First-principles data

With r²SCAN ΔSCF on r²SCAN+rVV10 geometries, we obtain for an N atom (in F4H2NW; bonded to 2 H and W) of the adsorbed product of the step O-WF5* + NH3 → O-WF4(NH2)* + HF (earlier: WF6 binds at O-H and loses F as HF) on α-cristobalite SiO2(101) surface with 4.9 single silanol groups per nm² (adsorbed at an areal density of 0.61/nm²) (remark: not checked against measurements; the product may have lower forms) a core-level N 1s binding-energy shift (relative to N bonded to 3 H in gaseous NH3) of -0.84 eV, an initial-state part of the N 1s shift (relative to N bonded to 3 H in gaseous NH3) of 1.73 eV and a final-state (screening) part of the N 1s shift (relative to N bonded to 3 H in gaseous NH3) of -2.57 eV.